[Zn(C3H4N2)(OH)(H2O)3]+ in water, trigonal bipyramidal, singlet, ligand bound by 1 ring N, protonated at ring N; ligand, in any protonation state: imidazole
functional: ωB97M-V/SMD//B3LYP-D4 with no outer waters
HOMO energy level (E_HOMO): -9.376 eV
lowest unoccupied molecular orbital (LUMO) energy (state may be diffuse): 0.491 eV
implicit-solvent free energy of solvation: -325.8 kJ/mol
dipole moment about the center of mass: 6.69 D

t-phase HfO2 (P42/nmc) doped with 3.12% Gd (cation-site basis) and 1.56% F (anion-site basis), stress-free, one quasi-random Hf31GdO63F cell
functional: DFT-LDA
remark: not checked against measurements
shortest cell edge in the pseudocubic setting: 5.017 Å
second-longest pseudocubic lattice parameter: 5.017 Å
long-axis lattice parameter of the pseudocubic cell: 5.112 Å

3C-SiC, Ti replacing C (Ti_C), charge +2, Ti relaxed off the site, like an interstitial beside a vacancy
functional: DFT (PBEsol)
remark: from a small supercell, whose images affect the defect strongly
Ti–C distance for the 3 nearest C atoms among the neighbors of Ti and of its initial site: 2.06 Å
longitudinal force constant between Ti and each of the 3 nearest C atoms neighboring it or its starting site: 9.1 eV/Å²
Ti–Si distance for the 3 nearest Si atoms among the neighbors of Ti and of its initial site: 2.29 Å
longitudinal force constant between Ti and each of the 3 nearest Si atoms neighboring it or its starting site: 14.2 eV/Å²
titanium–silicon separation for the 4th closest Si in the combined coordination environment of Ti and its unrelaxed site: 3.18 Å
stretching constant k(Ti–Si) for the 4th nearest Si among atoms neighboring Ti or its starting site: -0.6 eV/Å²

freestanding (101)-oriented HfO2 thin film 8 cation layers thick, cut from the ferroelectric orthorhombic Pca2_1 phase, polar axis c, at +1.5% biaxial strain, bare
functional: one-shot HSE06 on r2SCAN+rVV10 orbitals and geometries
remark: not checked against measurements; it may have no barrier to the lower form; only metastable; the k-mesh can miss a band edge
ionization energy (IE) of the surface toward which the polarization points: 5.43 eV
ionization energy (IE) at the face with negative polarization charge: 7.54 eV
electron affinity of the positive polar surface: 1.58 eV
electron affinity (negative polarization face): 3.70 eV
computed band gap (counting any surface states): 3.85 eV

amorphous Al2O3 with 7.2 OH/nm², reaction O-H* + AlMe2(OiPr) → O-AlMe2* + iPrOH (AlMe2(OiPr) = isopropoxodimethylaluminium) at a full inhibitor layer of (dimethylamino)trimethylsilane (bound by SiMe3(NMe2) + H* → SiC3H9* + C2H7N; 2.7 per nm²), 1.11 nm² cell
functional: optB88-vdW//r2SCAN+rVV10
remark: not checked against measurements; one patch of a glass that a learned potential made; the slab has a lower form
energy of the adsorbed products relative to the separated reactants: -1.33 eV
overall energy change of reaction from isolated reactants to isolated products: -0.35 eV

gas-phase dissociative ionization e⁻ + SiEtCl → SiEt + Cl⁺ + 2 e⁻
functional: r2SCAN-D4//ωB97X-D3(BJ)
remark: not checked against measurements
thermochemical reaction threshold ΔE(0 K): 17.54 eV

InAs in F-43m, #216, phosphorus replacing arsenic at the intrinsic stacking fault on the (111) plane, charge 0
functional: r2SCAN (VASP)
QTAIM charge of P in the site adjacent to the fault plane: -0.8 e
minimum P–In separation for the site nearest the fault plane: 2.598 Å
P off-site displacement (site nearest the fault plane): 0.00 Å
Q_Bader(P), far from the fault: -0.8 e
shortest nearest-neighbour distance d(P–In) at a site remote from the fault: 2.597 Å
off-site shift Δr(P) at a site remote from the fault: 0.00 Å

NiAl in Pm-3m, antiphase boundary on (110), with a shift of 1/2[1-11], after sliding sideways from the ideal structure, under 2% tensile biaxial strain in the plane
functional: r2SCAN meta-GGA
remark: rough
expansion normal to the fault plane: 0.09 Å